DFT results

crystal & system & theory & remark & C_Q(⁶⁷Zn) [MHz] & EFG tensor asymmetry \\
\hline
amorphous Ga-Zn-O with Ga:Zn = 1:5 & Zn atom (with a share of the trapped electrons; neighbours O at 1.92, 1.94 and 2.01 Å; nearest metal Zn at 2.47 Å; 4.43 Å from the defect) at interstitial H (charge -1; as a hydroxyl; nearest metals Ga at 2.2 Å, Ga at 2.5 Å, Zn at 2.6 Å, Zn at 2.6 Å and Zn at 2.9 Å) & r2SCAN & such values missed their lab check; a learned potential made the glass; it may ionize in a larger cell; metals trap two of the electrons, and in HSE06 such forms are almost never as stable as charge +1 & -22.8 & 0.78 \\